DFT results

cubic zinc-blende GaN with 25% of the cations substituted by Cr, no applied stress, one SQS realization with cell contents Ga$_{36}$Cr$_{12}$N$_{48}$ | HSE06 on r2SCAN+rVV10 geometries (remark: not checked against measurements) | ΔE$_v$ relative to wurtzite (anion alignment): 0.09 eV | conduction band edge position relative to the wurtzite conduction band edge, aligned at the anions: 0.03 eV
phosphorus-substituted GaN in the layered hexagonal structure held planar, with 4.17% of anion sites occupied by P, Ga$_{48}$P$_2$N$_{46}$ supercell, cell shape and volume relaxed to zero stress | HSE06 on r2SCAN+rVV10 geometries (remark: not checked against measurements) | ΔE$_v$ relative to wurtzite (anion alignment): 0.26 eV | conduction band edge position relative to the wurtzite conduction band edge, aligned at the anions: -0.10 eV
layered hexagonal (held flat) Al0.75Sc0.25N with Zn on 8.33% of the cation sites and Ti on 8.33% of the cation sites, stress-free, one quasi-random Al28Sc12Ti4Zn4N48 cell | HSE06 on r2SCAN+rVV10 geometries (remark: not checked against measurements) | ΔE$_v$ relative to wurtzite (anion alignment): 0.70 eV | conduction band edge position relative to the wurtzite conduction band edge, aligned at the anions: -0.06 eV
cubic zinc-blende ZnO with 16.7% of the cations substituted by Li and 16.7% by Y, no applied stress, one SQS realization with cell contents Zn$_{32}$Li$_8$Y$_8$O$_{48}$ | HSE06 on r2SCAN+rVV10 geometries (remark: not checked against measurements) | ΔE$_v$ relative to wurtzite (anion alignment): -0.11 eV | conduction band edge position relative to the wurtzite conduction band edge, aligned at the anions: -0.04 eV
layered hexagonal ZnS doped with 33.3 cat% Cd, held flat, no applied stress, one SQS realization with cell contents Zn$_{32}$Cd$_{16}$S$_{48}$ | HSE06 on r2SCAN+rVV10 geometries (remark: not checked against measurements) | ΔE$_v$ relative to wurtzite (anion alignment): -0.04 eV | conduction band edge position relative to the wurtzite conduction band edge, aligned at the anions: -0.43 eV